First-principles data

glassy InGaZnO4, In atom (bonded to 6 O; 2.44 Å from the defect) at interstitial H (charge +1; as a hydroxyl; nearest metals In at 2.4 Å, Zn at 2.5 Å, Zn at 2.6 Å, In at 2.6 Å and Ga at 2.7 Å); DFT (r2SCAN) (remark: such values missed their lab check, which had only other elements; a learned potential made the glass); ¹¹⁵In NMR quadrupolar coupling parameter C_Q -180 MHz; asymmetry parameter of the nuclear quadrupole interaction 0.46